First-principles data

HSE06 run on Ti4CoBi2 (C2/c), neutral Co vacancy, 28-atom cell, from the pure elements (remark: doubtful: it includes the strain energy of another functional's geometry) finished: formation enthalpy = 2.41 eV
r2SCAN+D4 run on LiSbS₂ (R3̄), neutral copper interstitial, 48-atom cell, from the pure elements finished: formation enthalpy = 0.59 eV
r2SCAN run on Nb₂MoRu (P4/mmm), neutral vacant ruthenium site, 32-atom cell, from the pure elements finished: formation enthalpy = 2.83 eV
r2SCAN+D3(BJ)-ATM run on Sr3Lu4O9 (R3), neutral Lu vacancy (site 4 of 4), 32-atom cell, from the pure elements finished: formation enthalpy = 13.05 eV
r2SCAN run on Ge3Sb2Se2Te4 (Cm), neutral Se-on-Sb antisite (site 2 of 2), 33-atom cell, from the pure elements (remark: doubtful: it includes the strain energy of another functional's geometry) finished: formation enthalpy = 0.85 eV
r2SCAN+SOC run on WPt6Zn (P4/mmm), neutral Zn vacancy, 32-atom cell, from the pure elements finished: formation enthalpy = 1.78 eV
AM05 run on Pb₇Se₄Te₃ (Cm), neutral interstitial tellurium, 42-atom cell, from the pure elements (remark: doubtful: it includes the strain energy of another functional's geometry) finished: formation enthalpy = 1.61 eV
LDA run on Ca₃Ga₄Al₂ (C2/m), neutral antisite aluminum on the calcium sublattice (13-fold site), 27-atom cell, from the pure elements (remark: doubtful: it includes the strain energy of another functional's geometry) finished: formation enthalpy = 2.04 eV
MACE-MPA-0 (machine-learned potential) run on Sc₄O₅ (I4/m), neutral vacant oxygen site (5-fold site), 36-atom cell, Sc-rich finished: formation enthalpy = 0.36 eV
r2SCAN run on Hf₃Ir₂Au₃ (P6̄2m), neutral vacant iridium site, 24-atom cell, from the pure elements (remark: doubtful) finished: formation enthalpy = 2.02 eV
r2SCAN run on Ta₂CN (P3̄m1), neutral vacant tantalum site (next to 3 C and 3 N), 32-atom cell, from the pure elements finished: formation enthalpy = 2.91 eV
PET-OMat-S (machine-learned potential) run on MgIrP (Pnma), neutral vacant phosphorus site, 24-atom cell, from the pure elements finished: formation enthalpy = 0.93 eV
PBEsol run on Ca₄MgAg₃ (P4/mmm), neutral vacant calcium site, 32-atom cell, from the pure elements finished: formation enthalpy = 0.49 eV
MS1 run on Pd₉In₂Sb (P4/mmm), neutral vacant palladium site (site 4 of 4), 24-atom cell, from the pure elements (remark: doubtful: it includes the strain energy of another functional's geometry) finished: formation enthalpy = 1.06 eV
PET-OMat-S (machine-learned potential) run on MgZn₇SeTe₇ (Cm), neutral interstitial tellurium, 32-atom cell, from the pure elements finished: formation enthalpy = 2.28 eV
r2SCAN run on Y3Ru2Ni (P4/mmm), neutral Y vacancy (14-fold site), 24-atom cell, from the pure elements (remark: doubtful: a label or description may not fit the structure that was computed) finished: formation enthalpy = 5.35 eV
HSE06 run on BaIn2Sb (P4mm), neutral In vacancy, 32-atom cell, from the pure elements (remark: doubtful: it includes the strain energy of another functional's geometry) finished: formation enthalpy = 0.42 eV
SevenNet-l3i5 (machine-learned potential) run on TaFePt₂ (P4/mmm), neutral vacant tantalum site, 32-atom cell, from the pure elements finished: formation enthalpy = 1.74 eV
r2SCAN+SOC run on NaBaHgBi (F4̄3m), neutral vacant sodium site, 32-atom cell, from the pure elements (remark: doubtful: it includes the strain energy of another functional's geometry) finished: formation enthalpy = 1.55 eV
PBEsol run on VMo₂ (I4/mmm), neutral carbon interstitial, 27-atom cell, Mo-rich (remark: doubtful) finished: formation enthalpy = 0.27 eV
r2SCAN run on Zr₂TiNi₄Sb₄ (I4̄2m), neutral antisite titanium on the nickel sublattice, 33-atom cell, from the pure elements finished: formation enthalpy = 0.62 eV
r2SCAN run on LaAgZn₂ (Fm3̄m), neutral vacant zinc site, 32-atom cell, from the pure elements (remark: doubtful) finished: formation enthalpy = 0.50 eV
r2SCAN+rVV10 run on W₂MoVTe₈ (P3m1), neutral vacant tungsten site (site 1 of 2), 36-atom cell, from the pure elements finished: formation enthalpy = 3.17 eV
HSE06 run on Zn₂SnSe₄ (P4̄2m), neutral interstitial tin, 28-atom cell, from the pure elements (remark: doubtful: it includes the strain energy of another functional's geometry) finished: formation enthalpy = 2.47 eV